Compound & Case & Theory & Remark & Vertical transition level for charge -2 to -1 above the VBM of 4H-SiC [eV] & Franck-Condon relaxation energy in charge state -1 after the vertical transition from -2 [eV] & Mass-weighted distortion ΔQ (-1/-2) [amu^½ Å] \\
\hline
interstitial C near SiO$_{2}$ on the (0001) and (000-1) faces of 4H-SiC & 0.6 Å into the amorphous SiO2 from interface 2, the C face, (000-1), of 4H-SiC against SiO2, bonded to 1 C + 2 O at charge +2, bonded to 1 C + 1 H + 1 O + 1 Si at charge -2 & HSE06 & one site in one model; one charge is only metastable; includes a wider rearrangement of the stack; the defect moves or rebonds away from this site; this method missed its lab check; includes rebonding & 1.79 & 1.88 & 5.8 \\